Simulation summary

When KSrAs (F-43m) is calculated with MS2, the average electron effective mass is 0.22 mₑ.
When MgZnGeSe4 (I-4) is calculated with mTASK, the average electron effective mass is 0.95 mₑ.
We ran r2SCAN on Zn2GaAl3O8 (R-3m) and found that its average electron effective mass is 0.34 mₑ.
We ran PBEsol on KLi2Sb (Fm-3m) and found that its average electron effective mass is 0.47 mₑ.
When Ba2AsTaO6 (Fm-3m) is calculated with PBEsol, the average electron effective mass is 0.67 mₑ.
When Al4P2AsSb (Amm2) is calculated with vdW-DF-cx, the average electron effective mass is 0.28 mₑ.
When YTlSSe (P-6m2) is calculated with PBEsol (remark: doubtful), the average electron effective mass is 0.46 mₑ.
We ran PBEsol on ordered AlP0.6As0.4 (Imm2) (remark: doubtful) and found that its average electron effective mass is 0.33 mₑ.
We ran HISS on La2In2O2Se3S (Pmc21) and found that its average electron effective mass is 0.38 mₑ.
We ran r2SCAN on Pb3Hf2ZrO9 (P3m1) and found that its average electron effective mass is 0.36 mₑ.
We ran LDA on CaTlSeBr (R3m) and found that its average electron effective mass is 1.19 mₑ.
We ran PBEsol on K2NaAg3Sb2 (R-3m) and found that its average electron effective mass is 0.31 mₑ.
When YBi3Se4F4 (P3m1) is calculated with HSE06+D3(BJ), the average electron effective mass is 0.41 mₑ.
When FrLuS2 (P63/mmc) is calculated with r2SCAN, the average electron effective mass is 0.44 mₑ.
When Zr2Pt2SnSi (R3m) is calculated with PBEsol, the average electron effective mass is 0.95 mₑ.
We ran r²SCAN+rVV10 on LaMnNbO6 (P312) and found that its average electron effective mass is 3.65 mₑ.